DFT results

formula, symmetry, method, remark, configurational energy relative to the ordered P21/m structure containing 0% unlike pairs [meV/atom]
monoclinic WMoO₆, Pm, LDA, doubtful: it includes the strain energy of another functional's geometry, -1.286